DFT results

Compound, Space group, Case, Method, Remark, Result
WC, "P6̄m2, no. 187", substitutional Rh on the W site, optB86b-vdW on r²SCAN geometries, not checked against measurements, solution energy (against bulk Rh and bulk W) 2.18 eV
Ni, "Fm3̄m, no. 225", "P–vacancy complex, FM, P coordinated by 12 Ni, including the vacancy formation energy, relative to P2 gas", r²SCAN on rescaled RPBE geometries, not checked against measurements; this functional tends to overestimate metals' moments, solution energy (without zero-point energy) -1.66 eV; solution energy (with zero-point energy from RPBE) -1.66 eV
an extra La atom in amorphous Ir45Ta55, -, "relaxed from the largest voids, mean over sites", r2SCAN, not checked against measurements; a learned potential made the glass, solution energy (against bulk La) 2.04 eV
Mo atom inserted into amorphous Al₂SiO₅, -, "+2 charge state, Fermi level at the middle of the gap, averaged over supercells using the most stable site in each", PBEsol on r²SCAN geometries, not checked against measurements; a learned potential made the glass, solution energy (against bulk Mo) 3.36 eV; solution energy (against a free Mo atom) -3.76 eV
NiSi, "Pnma, no. 62", "Br at an interstitial site, preferred site: substitutional Br_Si with a Si_Ni antisite and an off-lattice Ni, nearest neighbours of Br: 6 Ni, 3 Si, μ_Br from Br₂(g)", r2SCAN, "not checked against measurements; the small cell strains the interstitial, raising its energy", solution energy (without zero-point energy) 5.49 eV; solution energy (with zero-point energy) 5.51 eV
NiSi₂, "Fm3̄m, no. 225", Os at an interstitial site, optB86b-vdW on r²SCAN geometries, not checked against measurements; it pushes an atom of Ni off its site, solution energy (against bulk Os) 0.74 eV
TaN, P-62m, "Ru on N's site, rich limits set by the pure elements or spontaneous vacancies, ignoring other compounds", optB86b-vdW on r²SCAN geometries, not checked against measurements; may not be converged with the cell's size, "solution energy (Ta-rich, Ru from bulk Ru) 5.15 eV; solution energy (N-rich, Ru from bulk Ru) 7.83 eV"
NiAl, "Pm3̄m, no. 221", substitutional Nb on the Al site, r2SCAN, not checked against measurements, solution energy (against bulk Nb and bulk Al) 1.60 eV
AuAl₂, "Fm3̄m, no. 225", substitutional Zr on the Au site, RPBE on r²SCAN geometries, not checked against measurements, solution energy (against bulk Zr and bulk Au) 3.22 eV
extra Co atom in ordinary-density amorphous SiO₂ built by bond switching, -, "+1 charge state, Fermi level at the middle of the gap, averaged over supercells using the most stable site in each", DD-PBE0 on r²SCAN geometries, not checked against measurements; the glass is a bond-switching model, solution energy (against a free Co atom) -1.91 eV
methyl-terminated OSG (SiCOH) with Me/Si = 1.0 (Si₂₂C₂₂O₃₃H₆₆ cell), -, "one Cl2 molecule, lowest-energy interstitial site of one cell, centre 1.9 Å from the nearest pristine host atom, shortest contact with the host Cl···H 2.66 Å", r²SCAN+rVV10, "not checked against measurements; the glass is a bond-switching model; for the intact gas, which may also react with the glass", "solution energy (from the free gas, negative if bound) -0.37 eV; zero-point correction to the solution energy 0.03 eV"
Ti, "P6₃/mmc, no. 194", substitutional Be atom, PBEsol on r²SCAN geometries, not checked against measurements, solution energy (against bulk Be) 0.27 eV
Ru₂Al₃, "I4/mmm, no. 139", "substitutional Sb on the Ru site, chemical potentials bounded by the elemental phases or spontaneous vacancy formation, competing compounds not considered", RPBE on r²SCAN geometries, not checked against measurements, "solution energy (Ru-rich, Sb from bulk Sb) 3.16 eV; solution energy (Al-rich, Sb from bulk Sb) 1.47 eV"
amorphous-phase TiSi₂O₆, -, "one N2 molecule, lowest-energy interstitial site of one cell, centre 3.12 Å from the nearest pristine host atom, shortest contact with the host N···Ti 2.60 Å", PBE0-D3(BJ) on r²SCAN+rVV10 geometries, not checked against measurements; a learned potential made the glass; bonds of the glass change, "solution energy (from the free gas, negative if bound) -0.22 eV"
Mo₃Al, "Pm3̄n, no. 223", "substitutional Cd on the Al site, chemical potentials bounded by the elemental phases or spontaneous vacancy formation, competing compounds not considered", optB86b-vdW on r²SCAN geometries, not checked against measurements, "solution energy (Mo-rich, Cd from bulk Cd) 1.30 eV; solution energy (Al-rich, Cd from bulk Cd) 2.21 eV"
TaSi₂, "P6₂22, no. 180", "substitutional Sn on the Ta site, chemical potentials bounded by the elemental phases or spontaneous vacancy formation, competing compounds not considered", r2SCAN, not checked against measurements, "solution energy (Ta-rich, Sn from bulk Sn) 5.82 eV; solution energy (Si-rich, Sn from bulk Sn) 4.44 eV"
MoSi2, I4/mmm, Nb on Mo's site, RPBE on r²SCAN geometries, not checked against measurements; may not be converged with the cell's size, solution energy (against bulk Nb and bulk Mo) 0.11 eV
TiC, "Fm3̄m, no. 225", "P at an interstitial site, lowest-energy site, kick-out configuration with P on the C site, P coordinated by 1 C and 6 Ti, host C displaced from lattice sites, P referenced to P2 gas", RPBE on rescaled r²SCAN geometries, "not checked against measurements; the lowest interstitial has a host atom off its site, which may take a high barrier to reach; in the undisturbed crystal it would dissolve less, bind to vacancies more strongly and perhaps move faster", solution energy (without zero-point energy) 3.20 eV; solution energy (with zero-point energy from r2SCAN) 3.26 eV
RuSi, Pm-3m, "Ta on Ru's site, rich limits set by the pure elements or spontaneous vacancies, ignoring other compounds", PBEsol on r²SCAN geometries, not checked against measurements, "solution energy (Ru-rich, Ta from bulk Ta) 1.29 eV; solution energy (Si-rich, Ta from bulk Ta) 0.37 eV"
VN, P-6m2, interstitial Au, optB86b-vdW on r²SCAN geometries, not checked against measurements; it pushes an atom of V off its site, solution energy (against bulk Au) 15.43 eV
CuAl₂, "I4/mcm, no. 140", substitutional Re on the Cu site, PBEsol on r²SCAN geometries, not checked against measurements, solution energy (against bulk Re and bulk Cu) 0.64 eV
"an extra Ir atom in amorphous SiO2 of ordinary density, built by bond switching", -, "charge +3, Fermi level at mid-gap, mean over cells' lowest sites", r2SCAN, not checked against measurements; the glass is a bond-switching model, solution energy (against bulk Ir) 11.89 eV; solution energy (against a free Ir atom) 4.79 eV
TiAlN2, I41/amd, "Sb on N's site, an ordered alloy", optB86b-vdW on r²SCAN geometries, not checked against measurements, solution energy (against bulk Sb and N2) 12.21 eV
Y dissolved interstitially in a-SiCN:H with 21% H, -, "+1 charge state, Fermi level at the middle of the gap, averaged over supercells using the most stable site in each", r²SCAN+rVV10 on r²SCAN geometries, not checked against measurements; the glass is a bond-switching model; the guest binds to a flaw of the glass in some cells; the glass settled further in some cells, solution energy (against bulk Y) -2.53 eV; solution energy (against a free Y atom) -6.86 eV